| Compound | System | Method | Remark | Result |
|---|---|---|---|---|
| Ge–O scission by HF(aq) + H3O⁺(aq) in the Ge(OH)3-OSiH3 cluster representing the oxide of SiGe | associative route in 1 M pre-associated etchant with 3 extra explicit solvent waters | LC-ωPBE-D3(BJ)/SMD//B3LYP-D4 | this method missed its lab check | Gibbs energy barrier at 25 °C (largest rise from the reactants or any minimum reached first) 46.0 kJ/mol; log10 of the Eyring rate per bond in s⁻¹ (25 °C, 1 mol/L of preassociated etchant) 4.7 |
| wurtzite ZnO | Zn-site Fe, 1 × 10^20 defects per cm^3, each with charge +1 and 5 unpaired electrons, no phonon scattering by free carriers | r2SCAN + T-matrix and Boltzmann transport | this method missed its lab check on dopants that give free carriers; the defect's scattering is probably a little low; leaves out scattering by the defect's spin or reorientation | lattice thermal conductivity at 300 K (perpendicular to c) 43.1 W/(m K); lattice thermal conductivity at 300 K (along c) 47.2 W/(m K) |